Simulation summary

Crystal, Symmetry, Case, Functional, Remark, Result
Mg5ZnSe3Te3, P3m1, -, HLE17, -, m_e* 0.23 mₑ
Mg3WN4, C2/m, (001) plane strained biaxially by +1%, mBJ, -, computed E_g 2.91 eV
TiMoS2Te2, P-6m2, "+2.25% equibiaxial strain in (0001), other strain components zero", r²SCAN+rVV10, -, electronic DOS in a window of about ±0.2 eV centered on the Fermi energy 0.570 states/eV per atom; spin polarisation near the Fermi level 43.48 %; largest on-site spin moment 0.172 μ_B
Ta2W6NbCr, Amm2, -, MACE-MPA-0 (machine-learned potential), -, bulk modulus B_0 316 GPa
Sr3Pt, P6322, -, optB88-vdW, doubtful: it includes the strain energy of another functional's geometry, formation energy per atom -0.60 eV/atom
Ga6TeSSe, Cm, -, DFT (PBEsol), -, atomic volume 20.9 Å^3/atom
V4FeAl2O, P-3m1, -, r2SCAN meta-GGA, -, electronic DOS in a window of about ±0.2 eV centered on the Fermi energy 0.556 states/eV per atom
TiAg3, Fm-3m, -, DFT (PBEsol), -, reflectance at 589 nm 44.65 %; real part of the complex refractive index at 589 nm 2.935; extinction coefficient at 589 nm 2.393; real part of the complex refractive index at 193 nm 1.243; extinction coefficient at 193 nm 2.035